MoReS4 (Pm), sheet, 2 layers / r2SCAN+D3(BJ)-ATM / E_vac − E_VBM 4.9 eV
YSiTe₃ (P3̄1m), two-dimensional (2D) nanosheet, 2L / LDA+SOC / E_vac − E_VBM 5.5 eV
CdZn2STe2 (P3m1), (11-20) surface, 4.2 Å film / r²SCAN / E_vac − E_VBM 5.8 eV
fluorite CaF₂(311) surface, 6.5-Å-thick slab / r²SCAN / E_vac − E_VBM 8.4 eV [expt.: CaF2 (Fm-3m): ionisation energy 11.96 eV (printed as work function, counted from valence band top)]
BaZnP(100) surface (C2/m), 11.4-Å-thick slab / BEEF-vdW / E_vac − E_VBM 3.4 eV
ordered SnS₀.₂Se₀.₈(110) surface (C2/m), 7.9-Å-thick slab / HSE / E_vac − E_VBM 4.7 eV
ReSTe (P1̄), two-dimensional (2D) nanosheet, 3L / revTPSS / E_vac − E_VBM 5.0 eV
CdSn4Se5 (I4/m), (100) surface, 9.3 Å film / HSE / E_vac − E_VBM 4.7 eV
BaMgH4 (Cmcm), (110) surface, 3.9 Å film / r2SCAN+SOC / E_vac − E_VBM 4.8 eV
ordered Sr₀.₅Ca₀.₅O(110) surface (P4/mmm), 7.4-Å-thick slab / r2SCAN+D3(BJ)-ATM / E_vac − E_VBM 3.8 eV
BaGd2PdO5 (P4/mbm), (101) surface, 8.7 Å film / r²SCAN / E_vac − E_VBM 4.2 eV
K₂BaCd₂Te₄(010) surface (C2/m), 9.2-Å-thick slab / r²SCAN / E_vac − E_VBM 4.0 eV